With PBEsol, we obtain for randomly placed Zr vacancies in ZrSi2 (Cmcm) (11.8 per 100 lattice sites, or 35% of the Zr sites) (remark: many defects may have changed form on relaxing; a cell changed shape, which a film might not allow) a mass density of 4.25 g/cm3 and a volumetric strain with respect to the ideal crystal with an equal number of sites (error bar of at least 0.5 percentage points) of -7.9 %.